Calculated properties

formula  symmetry  system  theory  remark  result
Br₆GdLa  -  free-standing 2D crystal, cell parameters taken from GdYBr₆  HSE06  -  maximum atom-resolved spin moment 6.863 Bohr magnetons
CdHg₃Mg₂O₆  R3, No. 146  ε_biax = +1% in the (0001) plane  HSE06+D3(BJ)  doubtful: it includes the strain energy of another functional's geometry  ΔE vs. the undeformed cell 2.241 meV atom⁻¹